Simulation summary

At the B3LYP-D4/C-PCM level, aqueous-phase Si–C bond cleavage by H2O in Si(CH2SiH3)2F-CH2SiH3 (SiC or SiCO cluster model) (neat H₂O, associative path, 3 added explicit H₂O) (remark: this method missed its lab check) shows a Gibbs free energy increase at 25 °C between the two points that define the ωB97M-V barrier of 195.8 kJ mol⁻¹.
At the r²SCAN-D4//ωB97X-D3(BJ) level, dissociative electron attachment to gas-phase Te(NH2)2 forming NH2⁻ and Te(NH2) (remark: not checked against measurements) shows a thermochemical onset at 0 K of 1.60 eV.
According to PBE0-D3(BJ), the gas-phase reaction CoCl2(tmeda) + HF → CoFCl(tmeda) + HCl (tmeda: tetramethylethylenediamine) (remark: not checked against measurements) has a ΔrH(298 K) of 54.6 kJ mol⁻¹ and a reaction entropy at a temperature of 298 K and a pressure of 1 bar of 14 J/(mol K).
According to r²SCAN+rVV10, the reaction C3H8(g) → CH(CH3)2* + H* (dissociative adsorption; CH(CH3)2 goes to the Ga rest atom and H to the Ga adatom) at an adatom and the nearest rest atom (bare Ga and bare Ga) on clean GaN(0001)-(2×2) with Ga adatoms (in-plane supercell area 1.05 nm²) has a Bader partial charge of the reacting carbon atom at the transition state of -0.33 e and a Bader partial charge of the reacting hydrogen atom at the transition state of -0.10 e.
At the RPBE//rev-vdW-DF2 level, the reaction RhH(CO)2* + H* → Rh(CO)2* + H2* on the Rh(111) surface (remark: this method puts whole depositions too far uphill) shows a reaction energy for separately adsorbed reactants and products of 0.40 eV.
At the HSE06 on r²SCAN+rVV10 geometries level, antipolar orthorhombic (Pbca) ZrO2 with Sr on 3.12% of the cation sites and compensating vacancies on 1.56% of the O sites (clamped to the polar phase's (111) plane at +3% biaxial strain, in its own lowest orientation, one quasi-random Zr31SrO63 cell) (remark: not checked against measurements) shows a ΔE vs. polar Pca21 film of 10.1 meV per formula unit.
At the DFT-HSE06 level, an adatom of Pd on free-standing monolayer 1T-SnS2 (remark: such sites, shapes and spins missed their lab check) shows an elevation of the palladium atom above the sheet's outer plane of atoms with charge +1 of 0.33 Å, a net atomic charge of Pd from Bader analysis, charge state +1 of 0.20 e, a spin magnetic moment per supercell, charge state 0 of 0.0 Bohr magnetons, a separation between the Pd atom and its closest neighbour, S, for q = 0 of 2.36 Å, an elevation of the palladium atom above the sheet's outer plane of atoms with charge 0 of 0.35 Å and a net atomic charge of Pd from Bader analysis, charge state 0 of 0.03 e.
According to DFT-PBEsol, Ruddlesden-Popper Ca3Zr2O7 ((001) film at -2% biaxial strain, space group Cmc21, the ideal Ruddlesden-Popper cell's axes a ≤ b, single domain at 0 K and fixed strain) (remark: not checked against measurements) has a mean zero-frequency dielectric permittivity ε(0) of 28.3, a static dielectric constant perpendicular to the film of 30.3, a zero-frequency relative permittivity along a of 27.2, a static permittivity ε_b of 27.2 and a static k value in the c direction of 30.3.